DFT results

Task: estimate the DFT-r2SCAN result for a lanthanum atom occupying a carbon lattice site (La_C) in zincblende SiC.
Answer: distance between La and its nearest neighbor Si in the +5 charge state 2.64 Å, off-center displacement of La (charge state +5) 0.28 Å, distance between La and its nearest neighbor Si in the +4 charge state 2.64 Å, off-center displacement of La (charge state +4) 0.53 Å, distance between La and its nearest neighbor Si in the +3 charge state 2.53 Å and off-center displacement of La (charge state +3) 0.93 Å